## Ni$_{3}$Mo$_{2}$O$_{8}$(TeO$_{3}$) (C2/m)
r2SCAN, with a core hole results
average O 1s binding energy (core-hole method): 529.06 eV
ΔE$_{B}$ of O 1s (max − min over sites): 0.77 eV

## Zr$_{2}$TcCo (Fm$\bar{3}$m), (110)-oriented surface
r²SCAN results
workfunction: 4.25 eV

## Gd3AlO (Pm-3m), temperature: 300, mass of: O, mass: 100.0
Boltzmann equation in r2SCAN, with O's mass set to 100 results
remark: without scattering by electrons or spins; metallic, and in good metals electrons carry most of the heat; the lattice part leaves out scattering by electrons, so may be too high
phonon thermal conductivity along the b axis at T = 300 K from r²SCAN Boltzmann transport calculations with the mass of one atomic species modified: 6.09 W m-1 K-1
κ$_{L}$ along c at 300 K (r2SCAN BTE, mass of one atomic species changed): 6.09 W m-1 K-1

## AgIn2SbTe2 (I-4m2), temperature: 100
HSE06 results
HSE06 lattice thermal conductivity κ$_{lat}$ in the c direction at 100 K from the phonon Boltzmann equation: 8.23 W m-1 K-1

## HfTi3N (Pm), (001) surface
r²SCAN results
surface energy γ: 2.35 J/m^2

## rock-salt NbC (Fm-3m)
phonons alone in r2SCAN, at 300 K results
electron λ$_{mfp}$ (300 K, r2SCAN, any SOC correction applied): 3.2 nm
phonon-limited electrical resistivity at 300 K (r2SCAN, including any spin-orbit correction): 23.32 micro-ohm cm

## Cu$_{2}$FeO$_{4}$ (Imma)
r2SCAN+U, quasi-harmonic to first order results
mean linear thermal expansivity α (r2SCAN+U, T = 300 K): 9.2 10⁻⁶/K
r²SCAN+U average coefficient of linear thermal expansion between 300 and 1000 K: 10.8 10⁻⁶/K
mean Grüneisen coefficient at 300 K using Hubbard-corrected r2SCAN: 1.31
(∂p/∂T)_V (300 K, r2SCAN+U): 4.17 MPa/K

## Sr$_{2}$(CN$_{2}$)Cl$_{2}$ (C2/m)
r²SCAN results
modulus of elasticity in shear: 19 GPa
Young modulus: 50 GPa

## Hf3TiC4 (Pm-3m)
r²SCAN results
majority-minus-minority spin polarisation of the current: 0.00 %
minimum plasma frequency over all directions: 3.37 eV
largest principal plasma frequency: 3.37 eV
ρλ figure of merit: 30.7 10⁻¹⁶ Ω m²
resistivity–mean free path product along the most favorable axis: 30.7 10⁻¹⁶ Ω m²
resistivity scaling figure of merit ρ$_{0}$ × λ (worst axis): 30.7 10⁻¹⁶ Ω m²

## Zr$_{3}$NbC$_{4}$ (R$\bar{3}$m)
r²SCAN results
modulus of elasticity in shear: 187 GPa
Young modulus: 450 GPa

## Cu$_{2}$HfGa (Fm$\bar{3}$m), (110)-oriented surface
r²SCAN results
workfunction: 4.43 eV

## Cu$_{3}$AsTe$_{4}$ (I$\bar{4}$2m), (112)-oriented surface
r²SCAN results
surface energy γ: 0.31 J/m^2

## Li3LuBr6 (C2)
r²SCAN results
bulk modulus B: 17 GPa

## Ni$_{2}$V$_{2}$O$_{7}$ (nickel(II) pyrovanadate) (P2$_{1}$/c)
Meep, on r2SCAN+U with the gap of HSE06 results
wire-grid polarizer extinction ratio at 248 nm: 24.4 dB
transmittance of the wire-grid polariser at a wavelength of 248 nm: 47 %

## Ag$_{5}$GaSn (C2/c)
r²SCAN results
crystallographic density D$_{x}$: 9.42 g/cm^3
energy relative to competing phases: 38 meV atom⁻¹
E$_{coh}$ per atom: 2.89 eV/atom
N(E$_{F}$): 0.27 per eV per atom

## FeRh$_{3}$ (P6$_{3}$/mmc)
r²SCAN results
crystallographic density D$_{x}$: 11.25 g/cm^3
energy relative to competing phases: 20 meV atom⁻¹
N(E$_{F}$): 0.70 per eV per atom

## GeH3Cl (Cmc21)
the Bethe-Salpeter equation (on r2SCAN's bands) results
BSE binding energy of the lowest singlet exciton: 1.513 eV
ΔE$_{ST}$: 501.5 meV
oscillator strength f of the lowest-energy bright exciton, maximized over light polarization: 2.28 per nm³
total oscillator strength f$_{tot}$ of the first bright exciton: 0.76 per nm³
E(first non-dark singlet) − E(S$_{1}$): 0.000 meV
energy of the first bright exciton relative to the lowest singlet exciton: 0.000 meV

## Ba$_{2}$ZnSi$_{2}$O$_{7}$ (C2/c)
r²SCAN results
magnetic moment: 0.00 μ_B/atom

## BaY$_{2}$O$_{4}$ (barium yttrium oxide) (Pnma)
G₀W₀@r2SCAN (with r2SCAN's spin-orbit coupling added) results
calculated minimum direct band gap (G0W0+SOC): 5.48 eV
lowest direct bandgap relative to the fundamental bandgap (one-shot GW with spin-orbit interaction): 0.00 eV

## LaTiN2 (Pmmn)
r2SCAN, harmonic results
r2SCAN wavenumber of the lowest Γ-point optical phonon (negative when imaginary): 93 cm⁻¹
r2SCAN frequency of the highest-lying Γ phonon before the LO-TO correction: 622 cm⁻¹
lowest wavenumber of the cell-doubling phonons calculated with r2SCAN (negative if imaginary): 55 cm⁻¹
r²SCAN minimum phonon frequency (negative if imaginary, otherwise set to 0): 0 cm⁻¹
maximum phonon energy ħω_max (r²SCAN): 677 cm⁻¹
first moment of the normalized r2SCAN phonon density of states: 314 cm⁻¹

## Na2NdP5O15 (Cc)
r²SCAN results
remark: 4f levels left out
calculated smallest direct gap: 6.21 eV

## GeSb$_{4}$S$_{4}$ (P$\bar{3}$m1)
r2SCAN+D4, with independent particles results
film extinction coefficient at 193 nm: 1.74
film refractive index at 193 nm: 0.87

## Mn$_{2}$Pd$_{5}$Sn (Pbam)
r2SCAN+rVV10 results
formation enthalpy: -0.53 eV/atom

## Co$_{4}$Be$_{3}$B (P4/mmm)
r²SCAN results
remark: the magnetic order is undecided
maximum on-site magnetic moment: 0.46 μB
volume magnetization μ$_{0M}$: 0.00 T
Fermi-level spin polarization magnitude: 0.00 %
energy change from FM to the most stable non-FM ordering: -2 meV per magnetic atom